Calculated properties

With DFT (PBE), we obtain for a sheet of CrSiTeS2 (remark: not the ground state) a CBM depth below vacuum of 4.53 eV.
Calculations on the Fe1 Mn1 Ni2(100) surface [I-4m2] (film thickness 7.0 Å) with DFT (PBEsol) (remark: not the ground state; doubtful) yield an electronic density of states near the Fermi level (within about 0.2 eV) of 1.037 states/eV per atom.
With DFT-LDA, we obtain for a 2D form of O1 Pb1 [P4/nmm] (4-layer stack) a CBM depth below vacuum of 2.99 eV.
Calculations on Al1 As5 Ga4 [I-4] with DFT (PBE) yield an a of 9.110 Å, a cell length c of 5.761 Å, a density ρ of 4.727 g/cc, a mean NN distance of 2.490 Å and a minimum atomic pair distance r_min of 2.483 Å.
With HSE06@PBE, we obtain for a neutral O interstitial in HfZrSn2S4Se4 [P3m1] (36-atom cell) a theoretical maximum gap around the Fermi energy of 1.237 eV and a theoretical energy separation between the highest filled and lowest empty states of 1.237 eV.
Calculations on Sb1 Sc1 Se1 Te2 [R3m] with LDA (VWN) (remark: doubtful) yield an electronic density of states near the Fermi level (within about 0.2 eV) of 0.024 states/eV per atom.
With DFT (PBE), we obtain for the Al1 Ga1 In1 N3(010) surface [Cm] (film thickness 9.7 Å) an ionisation energy of 5.45 eV.
With DFT-LDA, we obtain for the Al1 As2 In4 P3(11-20) surface [R3m] (film thickness 8.2 Å) a mean NN distance of 2.477 Å, a film thickness (nucleus to nucleus) of 7.044 Å and a minimum atomic pair distance r_min of 2.341 Å.
Calculations on I substituting for Te in InNbSe2Te2 [P2/m] (12.5% I) with DFT-LDA yield an electronic density of states near the Fermi level (within about 0.4 eV) of 0.425 states/eV per atom.
Calculations on a neutral Ge-on-vanadium antisite defect in Ge2 Si2 V1 W1 [Amm2] (36-atom supercell, elemental reference states) with DFT (PBE) yield an energy of formation of 3.98 eV.
With DFT (PBEsol), we obtain for a Ga atom occupying an Al lattice site in Al1 Au4 [R-3m] (substitution level 1/7) an electronic density of states near the Fermi level (within about 0.4 eV) of 0.314 states/eV per atom.
Calculations on Ge1 Pd1 Pt1 Si1 [Pmc2_1] with DFT (PBE) yield an a of 3.632 Å, a b of 6.162 Å and a cell length c of 5.730 Å.
With DFT (PBEsol), we obtain for the C40 TaSi2(0001) surface [P6_222] (film thickness 13.2 Å) (remark: doubtful: it includes the strain energy of another functional's geometry) a surface formation energy of 2.64 J/m2.
Calculations on K substituting for Cs in tetragonal CsHF2 [I4/mcm] (1 in 8) with HSE06@PBE yield a theoretical maximum gap around the Fermi energy of 8.646 eV and a theoretical energy separation between the highest filled and lowest empty states of 8.646 eV.
Calculations on the (11-20) surface of ScAuGe [P63mc] (4.3 Å film) with r²SCAN+SOC (remark: doubtful: the cells may differ in a second way, such as a distortion that only some of them made, so their differences needn't come from the stated change) yield a work function of 4.29 eV.
Calculations on Ag9GaSn2 [P-3m1] with DFT (r2SCAN) yield a cell volume per atom of 18.3 A^3/atom.
Calculations on the hexagonal VSi2(0001) surface (film thickness 8.4 Å) with BLYP yield a work function of 3.57 eV. In experiments on VSi2 (P6222), the work function is 3.2 eV (298 K).
With PET-OMat-S (machine-learned potential), we obtain for the Ag3 Au1(001) surface [Pmmn] (film thickness 14.9 Å) a surface formation energy of 0.73 J/m2.
Calculations on a 2D form of Ge1 I2 La1 Y1 [R3m] (2-layer stack) with hybrid DFT (HSE06) (remark: doubtful: the run may have ended in a false, metastable or unconverged electronic or spin state) yield an ionisation energy of 4.38 eV.
Calculations on a thin film exposing the (001) face of Si6 Ta2 W1 (film thickness ca. 13 Å, {0001} surface in the underlying hexagonal setting, Nb substitution at the outermost Ta positions) with RPBE yield an electronic density of states near the Fermi level (within about 0.2 eV) of 0.539 states/eV per atom.
Calculations on Co2 Ni1 Si3 Ti3 [Amm2] with DFT (PBEsol) yield a ΔEf of -0.85 eV per atom.
Calculations on B2 P1 Sb1 [P-4m2] with DFT (r2SCAN) yield a formation energy referenced to the F-43m phases of BSb and BP of 146.9 meV per atom.
Calculations on a neutral Pt vacancy (site 2 of 2) in Fe1 Pt3 [P4/mmm] (32-atom supercell, Pt-rich conditions) with SevenNet-0 (machine-learned potential) yield an energy of formation of 1.21 eV.
With DFT (r2SCAN), we obtain for O2 S1 Te1 Zr2 [P2_1] a bulk elastic modulus of 122 GPa.